Simulation summary

Crystal, Space group, Method, Remark, Result
HfSn2GeO8, Cmm2, LDA, doubtful: it includes the strain energy of another functional's geometry, formation energy per atom -2.44 eV atom⁻¹
Nb4Li3, P6/mmm, HSE06, -, volume per atom 16.7 Å³ per atom